Computed values

Task: estimate the r²SCAN result for Ba₃Sm₄O₉ in R3.
Answer: ΔH_f -3.35 eV per atom

Q: What does r²SCAN give for BaIr₆P₂ in P4/mmm?
A: The ΔH_f is -0.48 eV per atom.

Q: What does r²SCAN give for alpha-Y₂Si₂O₇?
A: The ΔH_f is -3.50 eV per atom.

Q: What does r2SCAN+rVV10 give for RbBaPdS₇ in Cm?
A: The ΔH_f is -0.84 eV per atom.

Task: estimate the r2SCAN+rVV10 result for TlBiI4 in P2/c.
Answer: ΔH_f -0.55 eV per atom

Q: What does r2SCAN+D4 give for P₄O₉ in Cc?
A: The ΔH_f is -2.02 eV per atom.

Task: estimate the GGA-PBE result for KLaTe₂ in R3̄m.
Answer: ΔH_f -1.50 eV per atom

Q: What does GGA-PBE give for ZrB in Pmmm?
A: The ΔH_f is -0.72 eV per atom.

Task: estimate the r²SCAN result for Cs₂ZnSiTe₄ in C222.
Answer: ΔH_f -0.71 eV per atom

Q: What does r²SCAN give for BaTa₂O₆ in P4/mmm?
A: The ΔH_f is -3.23 eV per atom.

Q: What does GGA-PBE give for Mn₁₅Ga₃Sb₂ in I4/mmm?
A: The ΔH_f is -0.01 eV per atom.

Q: What does r²SCAN give for La₂O₂(SO₄) in I4̄2m?
A: The ΔH_f is -2.88 eV per atom.

Q: What does r2SCAN+rVV10 give for Rb2HgO2 in I4/mmm?
A: The ΔH_f is -1.19 eV per atom.

Task: estimate the r²SCAN result for Zr₅FeAl₄ in Cm.
Answer: ΔH_f -0.45 eV per atom

Task: estimate the r²SCAN result for LiBeSbO4 in Imma.
Answer: ΔH_f -2.00 eV per atom

Experiment gives LiAlSiO4 (β-eucryptite) a formation enthalpy of -2115 kJ/mol, or -3.1318 eV/atom (298 K).
Q: What does r²SCAN give for LiAlSiO₄ in C222₁?
A: The ΔH_f is -3.01 eV per atom.